Formula  Space group  System  Theory  Remark  Result
monoclinic hafnium oxide  P2_1/c  niobium–silicon defect pair (Nb_Hf–Si_Hf), total spin moment of 1 μB in the 0 charge state and 2 μB in the -1 charge state, with a metastable structure in the -1 charge state  DFT (r2SCAN)  the host also self-traps holes; such values missed their lab check  FWHM at 0 K of the luminescence from hole capture by a centre of charge -1 0.51 eV
cubic diamond (carbon)  -  substitutional titanium dopant (Ti_C), total spin moment of 0 μB in the 0 charge state and 1 μB in the -1 charge state  DD-r2SCAN  such values missed their lab check  free-to-bound emission linewidth at 0 K (electron capture in charge state 0) 0.20 eV
α-calcium fluoride  -  interstitial hydrogen atom (H_i), total spin moment of 1 μB in the 0 charge state and 0 μB in the -1 charge state  HISS  one charge is never the lowest (negative U); such values missed their lab check  free-to-bound emission linewidth at 0 K (electron capture in charge state 0) 0.74 eV; FWHM at 0 K of the luminescence from hole capture by a centre of charge -1 0.75 eV
diamond cubic silicon  Fd-3m  germanium–platinum defect pair (Ge_Si–Pt_Si), total spin moment of 1 μB in the +1 charge state and 0 μB in the 0 charge state  DFT (r2SCAN)  the spin is unsure; the pair isn't bound at some charges; such values missed their lab check  FWHM at 0 K of the luminescence from hole capture by a centre of charge 0 0.09 eV
β-Ga2O3  C2/m  N on O's site next to interstitial H, on the O site with 3 Ga neighbours at a mean 1.87 Å, net spin 1 μB at charge +1 and 0 μB at charge 0, in a metastable form at charge 0  DD-r2SCAN  one charge is never the lowest (negative U); the host also self-traps holes; such values missed their lab check  FWHM at 0 K of the luminescence from hole capture by a centre of charge 0 0.57 eV
α-gallium nitride  -  oxygen–vacancy defect pair (O_N–Vac_N), total spin moment of 0 μB in the +2 charge state and 1 μB in the +1 charge state, with a metastable structure in the +2 charge state  hybrid DFT (HSE06)  the pair isn't bound at some charges; such values missed their lab check  FWHM at 0 K of the luminescence from hole capture by a centre of charge +1 0.41 eV
alpha-quartz SiO2  P3221  As on Si's site next to C on O's site, net spin 0 μB at charge +1 and 1 μB at charge 0  DFT (r2SCAN)  it has rearranged away from the named sites; the same atoms are lower as another defect; such values missed their lab check  free-to-bound emission linewidth at 0 K (electron capture in charge state +1) 0.66 eV
wurtzite aluminum nitride  -  gallium–vacancy defect pair (Ga_Al–Vac_Al), total spin moment of 3 μB in the 0 charge state and 2 μB in the -1 charge state  HISS  such values missed their lab check  free-to-bound emission linewidth at 0 K (electron capture in charge state 0) 0.53 eV; FWHM at 0 K of the luminescence from hole capture by a centre of charge -1 0.50 eV